We ran HSE on the (11-20) surface of Sn2SSe [R-3m] (8.3 Å film) and found that its theoretical band gap is 1.23 eV.
When a neutral As vacancy (site 1 of 3) in Al4As3Bi [P3m1] (32-atom cell, from the pure elements) is calculated with PBE+D3 (remark: doubtful: it includes the strain energy of another functional's geometry), the energy of formation is 3.50 eV.
We ran PET-OMat-S (machine-learned potential) on an orthorhombic Ti2CSi(010) slab [No. 26] (14.1 Å film) and found that its surface energy γ is 1.95 J m-2.
We ran GGA-PBE on a (10-10) surface slab of iron selenide (about 10 Å thick) and found that its total magnetic moment per atom is 0.99 μB per atom.
Experiment gives NaBr (Fm-3m) a band gap of 7.5 eV (rock-salt, approximate). We ran HSE06@PBE on NaCl-type sodium bromide and found that its theoretical band gap is 5.34 eV.
We ran GGA-PBEsol on the point defect In(Al) in cubic Co3RhAl4 [No. 229] (1 in 16) (remark: doubtful) and found that its mean density of states in a window of roughly ±0.4 eV centred on E_F is 0.452 states/eV per atom.
We ran r²SCAN on Ge substituting for P in RbPb2PBr2 [P-6m2] (1 in 4) (remark: doubtful: the moment doesn't fit the electron count, so bands are partly filled on this k-mesh) and found that its net μ_spin per cell is 0.557 Bohr magnetons and its max. atomic spin moment m_s is 0.072 Bohr magnetons.
We ran GGA-PBEsol on trigonal Cr2NCl [No. 156] (remark: doubtful) and found that its heat of formation is -0.44 eV atom⁻¹.